| crystal | space group | system | functional | remark | nearest-neighbour Sc–F distance, charge state +1 [angstrom] | displacement of Sc from the lattice site in charge state +1 [angstrom] | nearest-neighbour Sc–F distance, charge state 0 [angstrom] | displacement of Sc from the lattice site in charge state 0 [angstrom] | nearest-neighbour Sc–F distance, charge state -1 [angstrom] | displacement of Sc from the lattice site in charge state -1 [angstrom] |
|---|---|---|---|---|---|---|---|---|---|---|
| α-AlF$_{3}$ | R$\bar{3}$c | Sc$_{\mathrm{Al}}$ center | DD-RSH-CAM | this charge state isn't settled | 1.87 | 0.27 | 1.95 | 0.00 | 2.05 | 0.00 |